Task: estimate the r2SCAN meta-GGA result for YHfNO$_{2}$ (No. 24).
Answer: direction-averaged hole mass m$_{h}$ (harmonic mean) 1.027 m_e

Task: estimate the DFT (PBEsol) result for TiSiC$_{2}$ (No. 160) (remark: doubtful).
Answer: direction-averaged hole mass m$_{h}$ (harmonic mean) 1.752 m_e

Q: What does r2SCAN+rVV10 give for MgGaTlSe$_{2}$Te$_{2}$ (No. 5)?
A: The direction-averaged hole mass m$_{h}$ (harmonic mean) is 0.176 m_e.

Task: estimate the DFT (PBEsol) result for Sr$_{2}$In$_{2}$O$_{5}$ (No. 12) (remark: doubtful).
Answer: direction-averaged hole mass m$_{h}$ (harmonic mean) 1.569 m_e

Q: What does DFT (PBEsol) give for LiCu$_{2}$VSeS$_{3}$ (No. 8) (remark: doubtful)?
A: The direction-averaged hole mass m$_{h}$ (harmonic mean) is 0.781 m_e.

Q: What does DFT (PBEsol) give for Mg2Zn3Se4Te (Imm2) (remark: doubtful)?
A: The direction-averaged hole mass m$_{h}$ (harmonic mean) is 0.637 m_e.

Q: What does r2SCAN meta-GGA give for Tl$_{2}$H$_{2}$I$_{3}$Br (No. 42)?
A: The direction-averaged hole mass m$_{h}$ (harmonic mean) is 0.497 m_e, the largest normal-mode wavenumber at the simulation cell's Brillouin-zone center is 1253 cm⁻¹ and the ΔE$_{mix}$ vs. I4/mcm TlHBr$_{2}$ and I4/mcm TlHI$_{2}$ is 2.100 meV atom⁻¹.

Q: What does DFT (PBEsol) give for Pb3CdS2Se2 (R3m)?
A: The direction-averaged hole mass m$_{h}$ (harmonic mean) is 0.244 m_e, the modulus of rigidity (Hill average) is 24.70 GPa, the polycrystalline Young's modulus (Hill) is 65.35 GPa, the elastic stiffness constant C$_{11}$ is 90.23 GPa and the elastic stiffness constant C$_{12}$ is 46.34 GPa.